Simulation summary

Within HSE06, Co17Ge7O32 (P-43m, #215) is found to have an E_f of -1.58 eV atom⁻¹.
CdBeGe2N4 (I-4, #82) was studied in r2SCAN, where its net spin moment equals 0.00 μB/atom.
Within r2SCAN, the (100) surface of Lu2MgS4 (Fd-3m) is found to have an E_surf of 0.68 J/m^2.
Within r2SCAN+U, MgCrTi(PO4)3 (R3c, #161) is found to have a V/N of 11.9 Å³ per atom.
In experiments on Hf3Si2 (P4/mbm), the density is 10.92 g/cm³ (U3Si2 type). Within r2SCAN+rVV10, Hf3Si2 (P4/mbm, #127) is found to have a crystal density of 11.04 g/cm^3, a signed distance to the hull of all other phases (positive above) of -22 meV per atom, an E_coh of 6.80 eV atom⁻¹ and a density of states at the Fermi level of 0.64 per eV per atom.
VMo3 (Fm-3m, #225) was studied in r2SCAN, where its crystal density equals 9.38 g/cm^3, its signed distance to the hull of all other phases (positive above) equals 3 meV per atom, its E_coh equals 5.49 eV atom⁻¹ and its density of states at the Fermi level equals 0.50 per eV per atom.
Within r2SCAN, Li2Zn2W2O9 (P-3c1) is found to have a V/N of 10.8 Å³ per atom.
Mo13Cr3 (Amm2, #38) was studied in r2SCAN, where its net spin moment equals 0.01 μB/atom.